{"formula": "aluminum arsenide", "case": "vacancy-assisted diffusion of substitutional Hf on Al sites, path: the lowest for long-range travel, charge -2", "xc": "r²SCAN", "remark": "not checked against measurements", "lowest principal value of the migration dipole tensor, P_saddle − ⟨P_ground⟩ with the ground state averaged over its orientations (positive when it dilates the lattice) [eV]": -2.8, "middle principal value of the elastic dipole difference between the transition state and the orientational average of the ground state, positive for expansion [eV]": 2.8, "largest principal value of the saddle-point elastic dipole tensor relative to the orientationally averaged ground-state dipole tensor (positive for lattice expansion) [eV]": 6.6}
{"formula": "MgO", "sg": "Fm-3m", "case": "Zn migration by the interstitial mechanism, path: the lowest for long-range travel, charge 0", "xc": "HSE06", "remark": "not checked against measurements", "lowest principal value of the migration dipole tensor, P_saddle − ⟨P_ground⟩ with the ground state averaged over its orientations (positive when it dilates the lattice) [eV]": -5.0, "middle principal value of the elastic dipole difference between the transition state and the orientational average of the ground state, positive for expansion [eV]": 0.3, "largest principal value of the saddle-point elastic dipole tensor relative to the orientationally averaged ground-state dipole tensor (positive for lattice expansion) [eV]": 15.5}
{"formula": "indium phosphide", "case": "interstitial He diffusion, path: the lowest for long-range travel, charge 0", "xc": "r²SCAN", "remark": "a rival form or path lies close; this method missed its lab check", "lowest principal value of the migration dipole tensor, P_saddle − ⟨P_ground⟩ with the ground state averaged over its orientations (positive when it dilates the lattice) [eV]": -1.7, "middle principal value of the elastic dipole difference between the transition state and the orientational average of the ground state, positive for expansion [eV]": 2.5, "largest principal value of the saddle-point elastic dipole tensor relative to the orientationally averaged ground-state dipole tensor (positive for lattice expansion) [eV]": 2.5}
{"formula": "cubic yttrium oxide", "case": "interstitial Fe diffusion, path: the lowest for long-range travel, charge 0", "xc": "PBEsol", "remark": "a rival form or path lies close; the supercell may bias an open shell's anisotropy; not checked against measurements", "lowest principal value of the migration dipole tensor, P_saddle − ⟨P_ground⟩ with the ground state averaged over its orientations (positive when it dilates the lattice) [eV]": -4.1, "middle principal value of the elastic dipole difference between the transition state and the orientational average of the ground state, positive for expansion [eV]": 4.4, "largest principal value of the saddle-point elastic dipole tensor relative to the orientationally averaged ground-state dipole tensor (positive for lattice expansion) [eV]": 6.1}
{"formula": "CaF2", "sg": "Fm-3m", "case": "Br migration by the interstitial mechanism, path: the lowest for long-range travel, charge +1", "xc": "PBEsol", "remark": "not checked against measurements", "lowest principal value of the migration dipole tensor, P_saddle − ⟨P_ground⟩ with the ground state averaged over its orientations (positive when it dilates the lattice) [eV]": -5.7, "middle principal value of the elastic dipole difference between the transition state and the orientational average of the ground state, positive for expansion [eV]": -1.8, "largest principal value of the saddle-point elastic dipole tensor relative to the orientationally averaged ground-state dipole tensor (positive for lattice expansion) [eV]": 0.6}